Calculated properties

1. Cl₆KRuTl (C2, #5): r²SCAN+rVV10 energy above the convex hull 100 meV/atom, cohesive energy per atom 3.19 eV/atom, ρ 3.47 g/cm^3, DFT+SOC formation energy -1.187 eV/atom
2. Rb4Np3SbTe8 (R-3m): r²SCAN+rVV10 Rb 4p orbital occupancy per atom 6.0, centre of gravity of the occupied Rb 4p states with respect to the top of the valence band -11.78 eV, Np 6d orbital occupancy per atom 1.9, Np 5f orbital occupancy per atom 4.2, centre of gravity of the occupied Np 5f states with respect to the top of the valence band -0.70 eV, Sb 5s orbital occupancy per atom 2.0
3. Ba₃O₁₂Sb₂SrY₂ (R3, #146): DFT-r2SCAN NN Sb–O separation 1.99 angstrom, NN Y–O separation 2.22 angstrom, NN Sr–O separation 2.66 angstrom, NN Ba–O separation 2.76 angstrom
4. Au₂GaLa (P6₃/mmc, #194): DFT-r2SCAN average Bader volume of La 21.4 Å³, average Bader volume of Au 24.8 Å³, average Bader volume of Ga 18.5 Å³
5. MgSc₆Zn₅ (Immm, #71): DFT-r2SCAN reflectance (λ = 450 nm) 49 %, reflectance (λ = 550 nm) 51 %, reflectance (λ = 633 nm) 51 %, reflectance (λ = 650 nm) 51 %
6. SrAg2GeSe2S2 (C2): DFT-r2SCAN G 15.5 GPa, modulus of elasticity 41.4 GPa, Poisson coefficient 0.34, ρ 5.13 g/cm^3, modulus of hydrostatic compression 38.7 GPa, A^U 0.83
7. PtSe₂Zr₆ (P6̄2m, #189): DFT-r2SCAN NN Zr–Pt separation 2.68 angstrom, NN Zr–Se separation 2.84 angstrom
8. CCa₂Ir₂Si₂ (C2/m, #12): DFT-r2SCAN resistivity–mean free path product along the worst axis 46.2 ×10⁻¹⁶ Ω m²
9. CuEu₂Ge₄O₁₂ (P1̄, #2): r²SCAN+U copper electric field gradient (Vzz) -14.6 ×10²¹ V/m², asymmetry parameter η of the Cu EFG tensor 0.04, magnitude of CQ(Cu) 77.6 MHz, frequency of the uppermost Cu NQR line 38.8 MHz
10. Au₁₃Cu₂ (P1̄, #2): DFT-r2SCAN NN Cu–Au separation 2.79 angstrom, shortest Au–Au distance 2.81 angstrom
11. AuYZn₂ (Cmcm, #63): DFT-r2SCAN L* 76, CIE 1976 a* coordinate 6, colour coordinate b* -2, C* value in CIELAB color space 6
12. C₁₀H₁₆N₆O₄S (P1̄, #2): r²SCAN+rVV10 electron m* at 16° relative to [11̄0] 8.6 m_0, electron m* at 14° relative to [110] 16 m_0, electron mass 4° off the c-axis 44 m_0
13. Al₃GaZn₃ (P6₃/m, #176): DFT-r2SCAN plasma energy ħω_p 9.95 eV, vF,rms 13.1 ×10⁵ m/s, electrical resistivity times electron MFP 6.88 ×10⁻¹⁶ Ω m², min. plasma freq. 9.48 eV, ħω_p (max) 10.81 eV, product of resistivity and electron mean free path along the most favourable axis 5.94 ×10⁻¹⁶ Ω m²
14. C₁₆H₃₀Si₂ (P1̄, #2): DFT-r2SCAN r2SCAN band gap before spin-orbit correction 3.95 eV
15. C₅H₈CuO₅ (P2₁/c, #14): r²SCAN+rVV10 opposite-spin valence band edge below the VBM 0.06 eV, E_CBM(opposite spin) − E_CBM 2.39 eV
16. BiIrSb (P2₁/c, #14): DFT-r2SCAN average Bader volume of Ir 22.1 Å³, average Bader volume of Bi 25.6 Å³, average Bader volume of Sb 23.5 Å³
17. Rb3CmF8 (I4/mmm): r²SCAN shifted to the HSE06 gap refractive index in the long-wavelength limit 1.75, high-frequency relative permittivity 3.05, refractive index at a wavelength of 589 nm 1.43, Δn (long-wavelength limit) 0.058, birefringence at 589 nm 0.300, photon energy hν at the 1 per micron onset of direct absorption 1.17 eV
18. Ce₂HfSe₅ (Pnma, #62): DFT-r2SCAN net magnetization 0.2 μ_B/atom
19. In₂IrLa₂Pd₃ (P3m1, #156): DFT-r2SCAN N(EF) 0.45 per eV per atom
20. Co₂Ni₄Pt₃ (C2/m, #12): DFT-r2SCAN net magnetization 0.9 μ_B/atom
21. Br₂PSbSr₄ (P2/m, #10): r²SCAN+rVV10 electron m* (∥ b) 0.35 m_0, electron m* at 3° relative to [101] 0.43 m_0, electron effective mass along [101̄] 0.60 m_0
22. B₆Co₂NiY₂ (Cmmm, #65): DFT-r2SCAN B 2p orbital occupancy per atom 2.6, occupied B 2p band centre relative to EF -3.99 eV
23. NNiPSr (P4/nmm, #129): DFT-r2SCAN plasma energy ħω_p 3.65 eV, vF,rms 4.42 ×10⁵ m/s, electrical resistivity times electron MFP 16.6 ×10⁻¹⁶ Ω m², min. plasma freq. 1.75 eV, ħω_p (max) 4.29 eV, product of resistivity and electron mean free path along the most favourable axis 12.0 ×10⁻¹⁶ Ω m²
24. In₄NaS₈Y (R3m, #160): DFT-HSE06 calculated bandgap 1.5 eV